When the gallium-nitrogen pair (Ga_Ge–N_Ge) in Ge (germanium) (at the measured lattice, charge -1, spin 1/2, about C3v symmetry, nucleus: Ge with 4 Ge at 2.45 to 2.46 Å, 8.27 Å from the atom with the most spin, mean of 6 alike) is calculated with PBEsol on HSE06 geometries (remark: the cell is far too small for this state; sensitive to the k-mesh; the isotropic part lacks core polarization), the a_iso(⁷³Ge) is -13.0 MHz and the b(⁷³Ge) (hyperfine tensor with A∥ = a + 2b) is -0.23 MHz.